Computed values

According to ωB97X-D3(BJ), the PtF5 + SiCl3F abstraction channel of the gas-phase PtF6 + SiCl3 reaction has a bond length r(Pt–F) (reactant 1, reacting bond) of 1.82 angstrom, a Mayer bond order (MBO) of the reactive Pt–F bond in the first reactant of 0.93 and a q(Pt) (Hirshfeld, reactant 1) of 1.05 e. According to ωB97X-D3(BJ), the pre-reaction complex of the gas-phase ligand exchange PtHF5 + BH3 → PtH2F4 + BH2F (triplet multiplicity) has a Pt-F internuclear distance for the bond broken in going from reactants to products of 2.35 angstrom, a Mayer bond index of the Pt-F bond that the reaction cleaves of 0.08, a B-H internuclear distance for the bond broken in going from reactants to products of 1.28 angstrom, a Mayer bond index of the B-H bond that the reaction cleaves of 0.67, a Pt-H internuclear distance for the bond formed in going from reactants to products of 3.34 angstrom and a MBO(Pt–H) for the bond formed during the reaction of 0.00.